Within GFN1-xTB (tight binding), Ti6CN5 (space group P2/m) (under biaxial strain of +2.4% in the (001) plane, other dimensions fixed) is found to have an energy relative to the unstrained structure of 19.21 meV atom⁻¹ and a mean in-plane stress σ∥ (positive = tensile) of 11.70 GPa.
Within GFN1-xTB (tight binding), InAl2As3 (space group P3m1) (-2% biaxial strain in the (0001) plane) is found to have an energy relative to the unstrained structure of 6.033 meV atom⁻¹ and a mean in-plane stress σ∥ (positive = tensile) of -2.115 GPa.
Within vdW-DF-C09, MgZn2O3 (space group I-4m2) (+2.4% equibiaxial strain in (001)) is found to have an energy relative to the unstrained structure of 2.507 meV atom⁻¹ and a mean in-plane stress σ∥ (positive = tensile) of 1.417 GPa.
Rb4PtPdC4 (space group P-3m1) (-1.5% equibiaxial strain in (0001)) was studied in PET-MAD-S 1.6 (machine-learned potential), where its energy relative to the unstrained structure equals 2.516 meV atom⁻¹ and its mean in-plane stress σ∥ (positive = tensile) equals -1.078 GPa.
Si3Ge2Sn (space group Imm2) (+1% equibiaxial strain in (001)) was studied in DFT-PBE, where its energy relative to the unstrained structure equals 1.746 meV atom⁻¹ and its mean in-plane stress σ∥ (positive = tensile) equals 1.206 GPa.
Within PET-MAD-S 1.6 (machine-learned potential), Hf3MoC4 (space group R-3m) (+0.75% equibiaxial strain in (0001)) is found to have an energy relative to the unstrained structure of 2.179 meV atom⁻¹ and a mean in-plane stress σ∥ (positive = tensile) of 3.890 GPa.
Within DFT-r2SCAN, MoSi2-type OsAl2 (+0.8% equibiaxial strain in (001)) is found to have an energy relative to the unstrained structure of 2.207 meV atom⁻¹ and a mean in-plane stress σ∥ (positive = tensile) of 3.158 GPa.
Sc2InAlO6 (space group R3) (+2% equibiaxial strain in (0001)) was studied in DFT-PBEsol, where its energy relative to the unstrained structure equals 10.36 meV atom⁻¹ and its mean in-plane stress σ∥ (positive = tensile) equals 7.692 GPa.